## rhombohedral Li2MnTa3O8 (R3m), ε = +3% along [0001], all other strain components zero
GGA-PBE results
density of states within about 0.4 eV of the Fermi energy: 0.300 states/eV per atom
spin polarization around the Fermi energy: 3.67 %
highest spin moment of any atom: 4.417 μB
strain energy per atom: 4.801 meV/atom
stress along the uniaxial loading direction (positive for tension): 4.109 GPa